DFT results

## reactant complex of the gas-phase ligand exchange Ti(N(CH3)2)3Cp + Al(CH3)3 → Ti(N(CH3)2)2(CH3)Cp + Al(N(CH3)2)(CH3)2, multiplicity: singlet
ωB97X-D3(BJ) results
Al-N distance (bond that the reaction forms): 2.05 Å
Al-N Mayer bond order (bond that the reaction forms): 0.44